First-principles data

MN15 run on In5As4Sb (Imm2, orthorhombic) finished: calculated E_gap = 0.79 eV